Computed values

[PBEsol ΔSCF on r²SCAN+rVV10 geometries] amorphous SiO2 bearing 4.1 OH groups per square nanometer, surface O atom (bonded to Si, and to Ga of the adsorbate; 1.2 Å below the adsorbate-free surface's top heavy atom; one of 2 alike) beside the adsorbed product of the step O-H* + O-GaMe2* → (O)2GaMe* + CH4 (earlier: GaMe3 binds at O-H and loses Me as CH4), at a coverage of 0.69/nm² (remark: its lab check passed, but had no case like this; one small patch, and a learned potential made the glass; the surface is metastable, as it has a lower form; the product may have lower forms): core-level O 1s binding energy (from the vacuum level of the adsorbate-free surface, calibrated to one measured line) = 537.09 eV, core-level O 1s binding-energy shift (relative to the substrate's own line) = -1.07 eV